HSE06 hybrid DFT gives AlB₅N₃As₃ (Amm2, No. 38) a computed Eg of 0.00 eV.

DFT (PBEsol) predicts that scheelite-type yttrium vanadate (-4.5% strain along [001], no Poisson relaxation) has a computed Eg of 2.72 eV. Experiment gives unstrained YVO4 (I41/amd) a band gap of 3.5 eV.